## Y2Pd3H9 in P6/mmm
r²SCAN results
volume per atom: 14.1 Å3/atom